DFT results

Cu in Fm-3m, Pt on Cu's site at the 1/2⟨110⟩ edge dislocation, Burgers vector 1/2⟨110⟩, line along ⟨112⟩, glide plane (111), one defect per 8.7 Å of line; GGA-PBEsol; distance from Pt to its nearest atom (in the bulk): 2.56 Å; Löwdin charge of Pt (in the bulk): -0.26 e